Crystal & Space group & System & Method & Remark & Result \\
\hline
Hhfac* → hfac* + H* on the Ir(100) surface & - & Hhfac: hexafluoroacetylacetone (enol), hfac: hexafluoroacetylacetonate & rev-vdW-DF2 & this method missed its lab check & reaction barrier measured from the adsorbed reactant 0.85 eV; TS energy vs. gas-phase reactant -1.58 eV \\
bare W(110) & - & ordered monolayer of the carboxylic acid C11H5F17O2 (R-COOH → RCOO* + ½ H2, R = 1H,1H,2H,2H-perfluorodecyl), 3.54 molecules per nm², 1 per cell & rev-vdW-DF2 & this kind of calculation missed its lab check; such tilts were far too large; a carboxylate has bent over, and binds through its carbon too & tilt angle of the tails relative to the surface normal 27 ° \\
gas-phase dissociation YCl2(NHtBu) → YCl2 + NHtBu & - & - & PBE0-D3(BJ)//ωB97X-D3(BJ) & not checked against measurements & D_0 3.99 eV \\
amorphous In-Ga-Zn-O (In:Ga:Zn = 4:1:1) & - & O atom (bonded to 3 In and 1 Zn; 3.46 Å from the defect) at an O vacancy with one H 3.6 Å away (charge -1; as H on metal; the missing O was bonded to 2 In, 1 Ga and 1 Zn; the metals nearest to the vacant site are Zn at 1.8 Å, In at 1.8 Å, Zn at 2.5 Å, In at 2.7 Å and In at 3.5 Å) & DFT-r2SCAN & such values missed their lab check; a learned potential made the glass; it may ionize in a larger cell; metals trap two of the electrons, and in HSE06 such forms are almost never as stable as charge +1 & NQCC C_Q for ¹⁷O 2.43 MHz; EFG tensor asymmetry 0.67 \\
amorphous In-Ga-Zn-O (In:Ga:Zn = 2:1:1) & - & O atom (bonded to 3 In and 1 Ga; 2.61 Å from the defect) at an O vacancy holding one H (charge +1; as H on metal; the missing O was bonded to 1 In, 2 Ga and 1 Zn; nearest metals Ga at 1.8 Å, Zn at 1.8 Å, In at 2.2 Å, Ga at 2.9 Å and In at 3.7 Å) & LAK on r²SCAN geometries & such values missed their lab check; a learned potential made the glass; the sign means little, as η is near 1 & NQCC C_Q for ¹⁷O 1.61 MHz \\
bixbyite In$_2$O$_3$ & - & indium-site zinc complexed with oxygen-site nitrogen (Zn$_{In}$–N$_{O}$), charge +3, spin 1/2, on the In site with 6 O at a mean 2.19 Å, about C1 symmetry, nucleus: In with 6 O at 2.11 to 2.29 Å, 3.1 Å from the atom with the most spin & DFT-HSE06 & the isotropic part lacks core polarization & smallest-magnitude principal component of the indium-115 hyperfine interaction 75.5 MHz; A(¹¹⁵In) principal value (second largest in magnitude) 75.9 MHz; principal ¹¹⁵In hyperfine coupling constant of largest magnitude 93.5 MHz \\
amorphous Al2O3 with 7.2 F per nm² & - & surface Al atom (bonded to F, H and 4 O; 1.8 Å below the adsorbate-free surface's top heavy atom) beside intact adsorbed SiHMe3, coverage 0.90 per nm² & PBEsol ΔSCF on r²SCAN+rVV10 geometries & its lab check passed, but had no case like this; one small patch, and a learned potential made the glass; the surface is metastable, as it has a lower form & Al 2p3/2 core-level shift with respect to the substrate line 0.40 eV \\
monoclinic ZrO2 & P21/c & La on Zr's site next to interstitial H, charge -1, spin 1/2, about C1 symmetry & DFT-HSE06 & this charge is never the stable one & total spin population on the H atoms 0.02 electrons; total spin population on the La atoms 0.01 electrons; total spin population on the O atoms 0.32 electrons; total spin population on the Zr atoms 0.66 electrons \\
InGaZnO$_4$ in the amorphous state & - & reaction Zn-O + HCl → Zn-Cl + H-O of one molecule with one Zn-O bond, at a representative 1.95 Å Zn–O bond, attacked Zn coordinated by 4 O, leaving O by 2 Zn and 2 In at 93°, 93° and 127° to the bond & r²SCAN+rVV10 & this method missed its lab check on reaction energies; a learned potential made the glass; other bonds change too; the search is unsure in glasses with a metal; the molecule falls apart with no barrier; the attacked bond doesn't fully break & product-state energy with the free molecule plus empty glass as the zero of energy (negative = more stable) 1.13 eV \\
Mg/Ta co-substituted Pca2₁ Hf$_{0.5}$Zr$_{0.5}$O$_2$ (Mg on 3.12% of cation sites, Ta on 6.25% of cation sites) & - & relaxed lattice parameters and positions (zero stress), one Zr$_{15}$Hf$_{14}$Ta$_2$MgO$_{64}$ SQS, no configurational averaging & r²SCAN+rVV10 & not checked against measurements & orientationally averaged ε$_∞$ 4.92 \\
NbAs & I41md & free-standing 0.68 nm thick (112) film, 6 atomic layers, unlike faces with the top one Nb-terminated, with 3.2 N atoms/nm² adsorbed in an ordered layer on the top face & RPBE on rescaled r²SCAN geometries & not checked against measurements & nitrogen adsorption energy ΔE$_{ads}$ per adatom (referenced to ½ N$_2$, negative if favorable, without zero-point correction) -0.99 eV \\
C & Fd-3m, cubic & substitutional technetium atom (Tc$_{C}$), charge +1, spin 1, about Td symmetry, nucleus: C with 4 C at 1.53 to 1.55 Å, 4.39 Å from the atom with the most spin, mean of 12 alike & PBEsol on HSE06 geometries & - & isotropic HFCC for ¹³C 0.33 MHz; b(¹³C) (where A∥ = a + 2b) 0.22 MHz; ∫(ρ↑ − ρ↓) dV over the atom's Voronoi cell 0.000 electrons \\
gaseous Y(allyl)3 & - & name: tris(allyl)yttrium & ωB97M-V without VV10//ωB97X-D3(BJ) & - & total dipole moment 0.19 D \\
O-deficient, N-doped tetragonal ZrO$_2$ (P42/nmc) with 3.12% N on anion sites and 1.56% compensating vacancies on O sites & - & sharing the in-plane lattice of the polar phase's (001) film at -2% biaxial strain, in the orientation where its own energy is lowest, Zr$_{32}$O$_{61}$N$_2$ computational cell & r²SCAN+rVV10 & - & average bond distance of N to its bonded neighbors 2.163 Å \\
As-doped diamond (Fd-3m) with [As] = 5.5×10²¹ cm⁻³ (3.12 at.% on C sites) & - & neutral dopants on a regular lattice, r2SCAN cell of the dopant-free crystal, SOC off & DFT-r2SCAN & not checked against measurements & Fermi energy measured from the bottom of the conduction band in the dopant-free host with as many added electrons and a uniform neutralizing background 0.643 eV \\
substitutional N on an O site near the amorphous SiO$_2$/amorphous InGaZnO$_4$ interface & - & distance to interface 1 = 5.5 Å, in a-SiO$_2$, Si coordination number 2 & DFT-r2SCAN & one site in one model; not converged with the cell's size; the same calculation in HSE06 missed its lab check & +2/0 trap level above the valence band edge of amorphous InGaZnO$_4$ 0.38 eV \\
AlF$_3$ (amorphous) & - & ligand transfer F* + Zn(C2H5)2 → C2H5* + ZnF(C2H5), which hands C2H5 to a top Al atom (originally bonded to 5 F), cell area 1.39 nm² & HSE06-D3(BJ)//r²SCAN+rVV10 & r2SCAN+rVV10 missed its lab check on barriers; a lower path may exist; a more strongly bound state lies off this path; one site of one small amorphous model; the barrier may be largely the molecule's release from another site; the saddle may be that of another motion & overall activation barrier including product desorption (maximum energy increase from any state to a subsequent one) 1.61 eV \\
adsorption of PH$_3$ on fluorinated wurtzite ZnO(0001) carrying 5.6 bridging F per square nanometre & - & molecular adsorption, coverage 0.92 nm⁻² & RPBE-D3//r²SCAN+rVV10 & not checked against measurements; the slab has an unscreened polarization field; a bond of the surface opens & energy of adsorption, negative when adsorption is favorable -0.90 eV \\
NH$_2$/NH-terminated β-Si$_3$N$_4$(10-10) (4.5 NH$_2$/nm², 4.5 NH/nm²) & - & etch step (*N)3SiF + HF(g) + HF(g) → (*N)2SiF2 + *NH + HF(g) (HF breaking the Si-N back bond, with a second HF as the proton's relay), in-plane cell area of 1.32 nm² & rev-vdW-DF2//r²SCAN+rVV10 & not checked against measurements & pre-reaction coadsorption energy of the two molecules (negative values indicate binding) -0.96 eV; E(separated products) − E(separated reactants) -0.37 eV; overall reaction energy at the best site identified (reactants and products both separated) -0.61 eV \\
the reactant complex of the gas-phase ligand exchange PtF6 + BCl3 → PtClF5 + BCl2F & - & triplet & PW6B95-D3(BJ)//ωB97X-D3(BJ) & not checked against measurements; strong spin-orbit coupling is left out & enthalpy minus the summed enthalpies of the isolated reactants, all at 298 K -111.5 kJ mol⁻¹ \\
Ru(0001), with a quarter layer of O in hcp hollows (2×2) & - & gain peak (mostly the antisymmetric C-H stretch of CH3 bonded to Pt; the higher in wavenumber of 2 such) in the infrared difference spectrum (after less before, reacting groups only, field normal to the surface, 20 cm-1 line width) of the step Pt(MeCp)Me3 → C9H15Pt* + H* (Pt(MeCp)Me3 dissociates at a C-H bond of the ring's methyl), simulation cell of 1.0 nm² & r²SCAN+rVV10 & such values missed their lab check in r2SCAN+rVV10; the product may have lower forms & harmonic vibrational frequency 3121 cm-1 \\
Fe_In with added H near the a-HfO$_2$/a-In$_2$O$_3$ interface & - & distance from interface 1 into the amorphous In$_2$O$_3$: 3.0 Å & HISS & one site in one model; includes a wider rearrangement of the stack; not checked against measurements & detachment energy of hydrogen as a free atom, with the charge state staying at +4 6.70 eV; detachment energy of hydrogen as a free atom, with the charge state staying at +3 4.99 eV; detachment energy of hydrogen as a free atom, with the charge state staying at +2 3.99 eV; energy released on binding a free H atom, with the Fermi level at the valence-band maximum of amorphous In$_2$O$_3$ 6.24 eV; E$_b$(H) at E$_F$ = midgap of a-In$_2$O$_3$ (vs. free H atom, E$_b$ > 0 means bound) 4.91 eV \\
the aqueous cleavage of the Sn-O bond of Sn(OH)F2-OSn(OH)3 (a cluster model of SnO2) by water & - & 3 further explicit waters, in pure water, hydrolysis & ωB97M-V/SMD//B3LYP-D4 & this method missed its lab check; includes the metal's uptake of water; the metal may hold too few waters; forms with a further bridge, which can be much lower, were left out & ΔG of the reactant complex vs. separated reactants (25 °C) -146.6 kJ mol⁻¹; relative Gibbs free energy of the Sn–O cleavage TS at 25 °C (separated reactants = 0) -95.3 kJ mol⁻¹; relative free energy of the product complex (PC) at 25 °C, with the sum of the isolated reactants set to zero -113.9 kJ mol⁻¹ \\
substitutional defect (OH$_2$)_Se in an unsupported 2H-WSe$_2$ monolayer & - & - & r²SCAN+rVV10 & - & equilibrium charge state at midgap 0.00 e \\
threefold-coordinated Ge (three Ge neighbours) with added OH, close to the interface of GeO$_2$ on Ge(001) & - & in the germanium, 1.5 Å away from interface 2 & DFT-HSE06 & one site in one model & spin-only total magnetic moment of the supercell, charge state 0 0.00 μB \\
added Rh atom in a-Si$_4$O$_5$N$_2$ & - & most stable site in each amorphous cell, cell-averaged & HSE06 on r²SCAN geometries & not checked against measurements; a learned potential made the glass; an electronic state is unsure & (2+/+) charge transition level above the VBM 0.47 eV \\
reaction SiCl4* → SiCl3* + Cl* on Si-terminated PtSi(011) (axes b < a < c) precovered with 3.8 CH2CHCH2 per nm² & - & A = 1.58 nm² & harmonic transition-state theory on rev-vdW-DF2 & this method missed its lab check on clean surfaces' barriers; the barrier may be too high, as the path starts above the reactants' lowest state; the barrier may be too low, as DFT didn't follow the whole path; may be too fast, as any rise to the separated fragments isn't counted & log10 of the forward rate constant in s⁻¹ at 200 °C -0.6; log10 of the forward rate constant in s⁻¹ at 300 °C 1.8; log10 of the forward rate constant in s⁻¹ at 400 °C 3.5; base-10 logarithm of the reaction probability per incident gas molecule at 300 °C, if not blocked by the layer -10.1 \\
amorphous In-Ga-Zn-O (In:Ga:Zn = 5:1:3) & - & O atom (neighbours Zn at 1.95 Å (which has 3 O), In at 2.10 Å (5 O), In at 2.28 Å (6 O), In at 2.32 Å (5 O); 2.02 Å from the defect) at an O vacancy holding one H (charge +1; as H on metal; the missing O was bonded to 2 In and 2 Zn; nearest metals Zn at 1.9 Å, Zn at 2.0 Å, In at 2.2 Å, In at 2.4 Å and Ga at 3.3 Å) & HSE06 on r²SCAN geometries & such values missed their lab check; a learned potential made the glass & NQCC C_Q for ¹⁷O -2.93 MHz; EFG tensor asymmetry 0.04 \\
a-In-Ga-O (cation ratio In:Ga = 2:1) & - & O atom (bonded to 3 In and 1 Ga at 1.95 to 2.22 Å), sample 7, generated by quenching, no defect introduced & DFT-r2SCAN & such values missed their lab check; a learned potential made the glass & NQCC C_Q for ¹⁷O -1.91 MHz; EFG tensor asymmetry 0.78 \\
alpha-quartz O$_2$Si & - & hydrogen interstitial defect complexed with silicon-site phosphorus (H$_{i}$–P$_{Si}$), spin magnetic moments of 0 and 1 μB in charge states +2 and +1, respectively & DD-r²SCAN + one-dimensional multiphonon theory with HSE06 coupling & it has rearranged away from the named sites; one charge is never the lowest (negative U); the pair isn't bound at some charges; the carrier changes its orbital on the way; one vibration describes it poorly; from an extrapolated curve; other routes probably dominate; near or past the s-wave limit, so it only shows fast capture; such values missed their lab check badly, and real capture can be far faster & electron capture cross section by direct multiphonon emission at 300 K for the defect in charge state +2 4.3e-12 cm² \\
La:HfO$_2$ in the antipolar Pbca phase, 6.25 cation% La, with compensating V_O on 1.56% of O sites & - & lattice-matched to the polar phase's (001) plane under +3% biaxial strain, own minimum-energy orientation, cation disorder from a single Hf$_{30}$La$_2$O$_{63}$ SQS & HSE06 on r²SCAN+rVV10 geometries & not checked against measurements & HOMO offset relative to the polar Pca2_1 film, with levels aligned at the anions 0.06 eV; lowest unoccupied level relative to that of the polar Pca21 film, aligned at the anions 0.70 eV \\
lone Co adatom on stepped Pd(111) at the B step (triangular microfacet) & - & - & r²SCAN+rVV10 & this method missed its lab check on barriers; the adatom is metastable, as it's lower once it enters or rearranges the surface; the slab's magnetism may be an artefact & energy barrier for adatom hops across the upper terrace 0.136 eV; edge-diffusion activation barrier at the lower step edge (hop mechanism) 0.367 eV; descent saddle-point energy for the hop mechanism, relative to the upper-edge adsorption site 0.681 eV; excess energy of the hop-down transition state over the terrace-hop transition state 0.595 eV; energy barrier for an adatom at the upper step edge to descend by exchange with a step-edge atom 0.166 eV; Schwoebel barrier for exchange at the step edge (descent saddle less terrace saddle) 0.081 eV \\